Computed values

DFT (PBEsol) run on orthorhombic MgCdZn3Te5 (Imm2), (100) surface plane, 4.4 Å film finished: calculated lowest direct bandgap = 2.117 eV
r2SCAN+D3(BJ) run on PbZnTe2 (R3m) finished: calculated lowest direct bandgap = 1.086 eV
hybrid DFT (HSE06) run on monoclinic Ta2SnO6 (C2/m), (110) surface plane, 3.5 Å film (remark: doubtful: the cell's symmetry or starting geometry may have kept it from a lower structure) finished: calculated lowest direct bandgap = 3.708 eV
DFT (r2SCAN) run on monoclinic K2CaBr4 (C2/m), (100) surface plane, 12.2 Å film finished: calculated lowest direct bandgap = 5.051 eV